DFT results

Ba2In(010) (Pnma, No. 62), 11.7 Å thin film by PBEsol -> surface energy σ 0.5 J m⁻²
Ba6Sr2Pd (Fm-3m), (111) surface, 7.2 Å film by r2SCAN+SOC -> surface energy σ 0.3 J m⁻²
Na2LaBiTe4 (P2/m), neutral Na vacancy (site 2 of 2), 32-atom cell, from the pure elements by LDA (remark: doubtful: it includes the strain energy of another functional's geometry) -> formation enthalpy 3.0 eV
ordered PbSe0.4Te0.6 (Immm, No. 71), substitutional S impurity at the Se site (S_Se), 1 out of 6 by r2SCAN -> lattice constant a 4.498 Å, lattice constant b 6.414 Å, unit cell dimension c 22.55 Å, average bond length at the dopant site (6 nearest neighbors) 3.072 Å, lattice volume change on a per-atom basis -0.613 %
ordered V2Al0.25Ga0.75 (Immm, No. 71) by PBEsol -> formation enthalpy -0.2 eV/atom
YScPd4Sn2 (R-3m, No. 166), substitutional Al impurity at the Sn site (Al_Sn), 1 out of 8 by SevenNet-l3i5 (machine-learned potential) -> energy of substitution -0.5 eV
Sn2Ge3STe4 (Cm, No. 8), substitutional Li impurity at the Ge site (Li_Ge) (6-fold site), 1 out of 9 by HSE06 -> calculated widest DOS gap near the Fermi level EF 0.733 eV, calculated gap between the highest occupied and lowest unoccupied levels 0.000 eV
MoPd6Al (P4/mmm, No. 123), substitutional Ta impurity at the Mo site (Ta_Mo), 1 out of 4 by LDA (remark: doubtful: it includes the strain energy of another functional's geometry) -> energy of substitution -2.0 eV
Co2Ag2Cu3 (C2/m, No. 12) by MACE-MPA-0 (machine-learned potential) (remark: without LO-TO splitting) -> top zone-centre optical mode 214 1/cm
Ti2TaRu3(010) (Cmmm, No. 65), 13.0 Å thin film by LDA -> calculated energy gap 0.0 eV
BaIrSnGe(100) (P4/nmm, No. 129), 8.4 Å thin film by PET-MAD-S 1.6 (machine-learned potential) -> surface energy σ 0.7 J m⁻²
Cr3Si-type V3Pt, substitutional Cd impurity at the Pt site (Cd_Pt), 1 out of 8 by PET-MAD-S 1.6 (machine-learned potential) -> energy of substitution 3.2 eV